First-principles data

Within r2SCAN+rVV10, Mg2Ni6B (space group #225) (remark: the magnetic order is undecided) is found to have a magnetic moment of 0.06 μB per atom. Within DD-RSH-CAM with spin-orbit coupling, SnO (space group #64) is found to have a calculated band gap E_g of 2.32 eV. When SnO (P4/nmm) is measured, the band gap is 0.7 eV. Within r2SCAN (on a learned potential's structures, which DFT didn't relax again where its forces were small, with any size correction from that potential's own relaxations), NaNdO2 (space group #141) is found to have a migration energy for vacancy-mediated O diffusion along the most favorable pathway of 0.78 eV. Within r2SCAN+rVV10, RbSnBr3 (space group #62) is found to have a modulus of rigidity of 9 GPa and an E-modulus of 23 GPa. Within r²SCAN, SrLaPt (space group #59) is found to have a crystallographic density D_x of 6.23 g/cm3, an energy above the lowest-energy combination of other phases of 7 meV/atom, a cohesive energy E_c of 4.65 eV/atom and a Fermi-level density of states of 0.74 per eV per atom. A neutral Ba vacancy in BaPt3Ga2 (space group P6/mmm) (Ba-rich) was studied in r²SCAN, where its ΔE_f equals 2.76 eV. Within r²SCAN, a (11-20)-oriented surface of Y4Zn3In (space group #166) (remark: on (11−20), with the saddle 0.13 eV below the gas) is found to have a r2SCAN NH3(g) dissociative chemisorption barrier of 0.00 eV. Within r2SCAN+rVV10, Ca6Hg5Tl (space group #71) is found to have a bulk elastic modulus of 44 GPa. Within r²SCAN, BaAl(BO3)F2 (space group #190) is found to have a crystallographic density D_x of 4.47 g/cm3, an energy above the lowest-energy combination of other phases of -21 meV/atom and a cohesive energy E_c of 6.21 eV/atom. Within r²SCAN, the (010) surface of orthorhombic YF3 (space group Pnma) is found to have a γ_surf of 0.65 J/m^2. Within GGA-PBEsol, a neutral O monovacancy in double perovskite LiLa2RuO6 is found to have a M_tot(with vacancy) − M_tot(pristine) of 1.08 μ_B. A (20-1)-oriented surface of Zr24P8H (space group #3) was studied in r2SCAN+rVV10, where its work function Φ equals 3.25 eV.